According to PET-MAD corrected by r²SCAN, by classical dynamics, orthorhombic lithium aluminum oxide (Li₅AlO₄) (space group Ccc2, no. 37) (element: Li, temperature: 600, vacancies: 2) (remark: an upper limit) has a log10 of Li's tracer diffusion coefficient (or its upper limit) at 600 K with 2% of its sites empty, in dynamics under a potential corrected by DFT of -6.61 cm²/s and a log ionic conductivity of Li (or its upper limit) at 600 K with 2% of its sites empty of -1.09 log₁₀ of S/cm. At the PET-MAD corrected by r²SCAN, by classical dynamics level, Li3(SO4)Cl (space group P4/nmm) (element: Li, temperature: 600, vacancies: 2) shows a log10 of Li's tracer diffusion coefficient (or its upper limit) at 600 K with 2% of its sites empty, in dynamics under a potential corrected by DFT of -5.79 cm²/s, a log ionic conductivity of Li (or its upper limit) at 600 K with 2% of its sites empty of -0.63 log₁₀ of S/cm and an activation energy of Li's diffusion with 2% of its sites empty, in dynamics under a potential corrected by DFT of 0.32 eV. According to PET-MAD corrected by r²SCAN, by classical dynamics, Rb2LiAsO4 (space group Cmc21) (remark: an upper limit) has a log10 of Li's tracer diffusion coefficient (or its upper limit) at 600 K with 2% of its sites empty, in dynamics under a potential corrected by DFT of -7.67 cm²/s and a log ionic conductivity of Li (or its upper limit) at 600 K with 2% of its sites empty of -3.34 log₁₀ of S/cm.